Crystal & Symmetry & System & Functional & Remark & Result \\
\hline
Bi₄SSeTe₄ & Pm & - & rVV10 & - & lowest zone-center optical phonon frequency (negative if imaginary) 33.89 cm-1 \\
tetragonal GaCo$_2$LiSe$_4$ & I$\bar{4}$2m, no. 121 & - & WC & - & net magnetization 0.00 μB per atom \\
tetragonal Al$_5$PAs$_4$ & I$\bar{4}$m2, no. 119 & - & PET-OMAD-S+D3(BJ) (machine-learned potential) & - & isotropic shear modulus μ (Hill approximation) 37.06 GPa; polycrystalline Young's modulus (Hill) 95.55 GPa; elastic tensor component C$_{11}$ 133.9 GPa; elastic tensor component C$_{12}$ 34.12 GPa; elastic tensor component C$_{13}$ 59.34 GPa; elastic tensor component C$_{33}$ 106.5 GPa \\
trigonal Pt$_2$Se$_3$Te & P3m1, no. 156 & -2% axial strain in the [1$\bar{1}$00] direction & rVV10 & without LO-TO splitting & maximum zone-center phonon frequency (no LO-TO splitting) 203 cm-1 \\